r2SCAN predicts that Al at the Σ11 (332)[1-10] symmetric tilt grain boundary in fcc Cu (one solute atom per 1.20 nm²) (remark: only its sign was checked against measurements) has a change in ideal work of separation per segregant atom, Rice-Wang thermodynamic model, segregant at its most favourable site on either fracture surface (negative if embrittling) of -0.05 eV and a change in work of separation per unit area (solute at its most stable site on either fracture surface) of -0.01 J m-2. B2GP-PLYP-D3(BJ)//ωB97X-D3(BJ) predicts that the gas-phase dissociation ZrCl4(NH3) → ZrCl3(NH3) + Cl (remark: not checked against measurements) has a ΔE_diss(0 K) of 4.84 eV. HISS + one-dimensional multiphonon theory with HSE06 coupling predicts that a vacancy of Ge next to interstitial F in zinc-blende SiGe [F-43m] (an ordered alloy, net spin 0 μB at charge +1 and 1 μB at charge 0) (remark: the same atoms are lower as another defect; one charge is never the lowest (negative U); from an extrapolated curve; such values missed their lab check badly, and real capture can be far faster) has a σ_p (direct multiphonon, 300 K, q = 0) of 3.1e-14 cm². r2SCAN gives a Ga atom (bonded to 5 O; 1.92 Å from the defect) at an O vacancy (charge +2; the missing O was bonded to 3 Ga; nearest metals Ga at 1.9 Å, Ga at 2.1 Å, Ga at 2.3 Å, Ga at 3.0 Å and Ga at 3.1 Å) in glassy Ga2O3 (remark: such values missed their lab check; a learned potential made the glass; includes a lasting rearrangement of the glass) a C_Q(⁷¹Ga) of 17.2 MHz and an EFG asymmetry parameter η of 0.09. CCSD(T)//ωB97X-D3(BJ) gives the gas-phase dissociation BHMe → BH + CH3 (remark: not checked against measurements) a ΔE_diss(0 K) of 3.42 eV. scalar-relativistic MP2 gives an isolated Cr⁰–Ir⁰ atom pair (lowest electronic state found, head-on collision, by centre-of-mass energy) (remark: not checked against measurements) a minimum internuclear distance at a collision energy of 300 eV of 0.848 Å, a minimum internuclear distance at a collision energy of 1000 eV of 0.639 Å and a minimum internuclear distance at a collision energy of 3000 eV of 0.4607 Å. rev-vdW-DF2 gives the reaction TiI4* + SiH3* → TiI3* + SiH3I* on Si-terminated C49-TiSi2(021) (axes a < c < b) (remark: this method puts whole depositions too far uphill; the surface itself rearranges) a reaction energy for separately adsorbed reactants and products of 0.93 eV. HSE06+D3(BJ)//r2SCAN+rVV10 gives a 4-atom Ir cluster on bare GaN(10-10) (unreacted with the surface) (remark: the same calculation in r2SCAN+rVV10 missed its lab check; a larger cell may hold a lower, longer shape; the flat form isn't level) an energy of the heaped or upright form less the flat-lying form of 0.53 eV. DD-PBE0 on r2SCAN+rVV10 geometries gives perovskite SrZrO3 ((110) film at +2% biaxial strain, space group Pnma) (remark: not checked against measurements) a theoretical band gap of 5.61 eV. RPBE on rescaled rev-vdW-DF2 geometries gives one I atom filling a single Ir vacancy 2.3 Å beneath the Al/Ir-terminated (110) facet of IrAl (remark: the same calculation in rev-vdW-DF2 missed its lab check on pure metals) an I-for-Ir substitutional energy with μ(I) = E(HI, gas) − ½E(H2, gas) and μ(Ir) = E(solid Ir) per atom of 5.94 eV and a segregation energy relative to the equivalent site 4.4 Å below the surface (negative if this site is favored) of -1.36 eV. HSE06 predicts that V_O near the a-SiO2/a-InGaZnO4 interface (5.3 Å into the amorphous InGaZnO4 from interface 2, at a site bonded to 2 In + 2 Zn, Fermi level at the VBM of amorphous InGaZnO4, against O2 molecules) (remark: one site in one model; not converged with the cell's size; a lower structure may be missing; not checked against measurements) has a formation energy of the defect with charge q = +2 of -2.73 eV. ωB97M(2) with measured sublimation enthalpies and rev-vdW-DF2's formation energy of the solid predicts that the reaction 3 Ir(acac)3(g) + 1/2 Si2Cl6(g) + 15 H2(g) → Ir3Si(s) + 9 CH3CHCH2(g) + 9 CH2CO(g) + 3 HCl(g) + 9 H2O(g) (acac: acetylacetonate) (remark: the same calculation in ωB97M-V missed its lab check) has a ΔH_rxn(298 K) of 10.29 eV. r2SCAN gives Lu-doped monoclinic ZrO2 (P21/c) with Lu on 12.5% of cation sites and charge-compensating vacancies on 3.12% of O sites (stress-free, one quasi-random Zr28Lu4O62 cell) (remark: not checked against measurements) an ε_∞ (mean) of 4.69. PBEsol + defect scattering theory predicts that magnesium substituting for aluminum in niobium trialuminide [I4/mmm] (the 2b Al site, D022 structure) (remark: not checked against measurements; only the initial slope, as a whole at.% may add far less; may not be converged with the cell's size) has an average residual resistivity per at.% over crystal directions, dilute limit of 13.5 μΩ cm per at.%. harmonic transition-state theory on RPBE//rev-vdW-DF2 gives the reaction Ti(NH2)(HI)I3* → Ti(NH2)I3* + HI* on N/Ti-terminated TiN(100) (remark: the path may rise further; only an estimate, as no saddle converged) a log10 of the reverse rate constant in s⁻¹ at 300 °C, per site at unit coverages of 1.9. r2SCAN predicts that a Ga atom (bonded to 4 O; 3.54 Å from the defect) at an O vacancy (charge 0; the missing O was bonded to 3 In and 1 Ga; nearest metals In at 1.9 Å, In at 2.2 Å, In at 2.5 Å, Ga at 3.1 Å and Ga at 3.5 Å) in amorphous indium-gallium oxide (3:1 In:Ga) (remark: not checked against measurements; a learned potential made the glass; it may ionize in a larger cell; includes a lasting rearrangement of the glass; with the core hole its sign may differ) has an initial-state gallium 1s core-electron binding energy minus its mean value in the film without defects of -0.28 eV and a change in the atom's initial-state Ga 1s binding energy on introducing the defect of -0.03 eV.